Calculations on the CH2CHC(O)CHC* + O* → CHCHC(O)CHC* + OH* step on the (0001) surface of Ru with RPBE//rev-vdW-DF2 (remark: not checked against measurements) yield a reaction energy with each species adsorbed separately of 0.54 eV.
With r2SCAN+rVV10, we obtain for the etch step (*Si)2SiCl2 + H(g) → (*Si)SiHCl2 + *Si• (H• breaking the Si-Si back bond; once the site has reacted with 1 Cl2) on Si(111), with one Cl on each top Si atom (1.15 nm² cell) (remark: not checked against measurements; an adsorbed atom starts beneath the surface; includes the strain of a crowded layer; other bonds change too) an E(product) − E(separated reactants) of -2.37 eV.
With rev-vdW-DF2, we obtain for the reaction CCHCC* → CHC* + C2* on Al/Co-terminated CoAl(110) (remark: not checked against measurements; the program warned about an electronic state) a reaction energy with each species adsorbed separately of 0.45 eV.
Calculations on *(CH3)3CNH2 → *(CH3)3CNH + *H on the N/Ti-terminated TiN(100) facet with optB88-vdW//rev-vdW-DF2 (remark: not checked against measurements) yield a reaction energy with each species adsorbed separately of 0.60 eV.
Calculations on the CH2C(CH)O* + O* → CH2C(C)O* + OH* step on the (111) surface of Rh with r2SCAN+rVV10//rev-vdW-DF2 (remark: not checked against measurements; the slab's lower magnetic state isn't used) yield a reaction energy with each species adsorbed separately of 0.12 eV.
Calculations on the reaction COOH* → CO2* + H* on Mo(321) with r2SCAN+rVV10//rev-vdW-DF2 (remark: not checked against measurements) yield a reaction energy with each species adsorbed separately of -1.33 eV.
With r2SCAN+rVV10//rev-vdW-DF2, we obtain for the CHCHCHCHCC* + O* → CCHCHCHCC* + OH* step on the (111) surface of Cu (remark: not checked against measurements) a reaction energy with each species adsorbed separately of -0.42 eV.
Calculations on the dissociation AlH* → Al* + H* on Al/Ni-terminated NiAl(110) with rev-vdW-DF2 (remark: this method puts whole depositions too far uphill) yield a reaction energy with each species adsorbed separately of 0.31 eV.
Calculations on the reaction O-H* + HfCp2Cl2 → O-Hf(C5H5)Cl2* + CpH (HfCp2Cl2 = dichlorobis(cyclopentadienyl)hafnium) on amorphous SiO2 film surface with an areal OH density of 4.1/nm² (1.45 nm² cell) with optB88-vdW//r2SCAN+rVV10 (remark: not checked against measurements; includes a surface proton's move; one patch of a glass that a learned potential made; the slab has a lower form) yield a reaction energy before product desorption, relative to the separated reactants of -1.39 eV, a ΔE, separated reactants → separated products of -0.88 eV and a product desorption energy of 0.51 eV.
With HSE06-D3(BJ)//r2SCAN+rVV10, we obtain for the reaction [C8H17S]* + MoO2Cl2 → Cl* + [C8H17S]MoO2Cl at a full inhibitor layer of 1-octanethiol (bound by OctSH + OH* → C8H17S* + H2O; 4.5 per nm²), less one molecule per cell, on amorphous Al2O3 film surface with an areal OH density of 7.2/nm² (1.11 nm² cell) (remark: not checked against measurements; one patch of a glass that a learned potential made; the slab has a lower form) a reaction energy before product desorption, relative to the separated reactants of -1.05 eV and a ΔE, separated reactants → separated products of 0.39 eV.
With optB88-vdW//rev-vdW-DF2, we obtain for CHNC* → CH* + CN* on Ni(111) (remark: not checked against measurements) a reaction energy with each species adsorbed separately of -0.71 eV.
Calculations on the reaction WOF* → WO* + F* on W(110) with optB88-vdW//rev-vdW-DF2 (remark: this method puts whole depositions too far uphill) yield a reaction energy with each species adsorbed separately of 1.05 eV.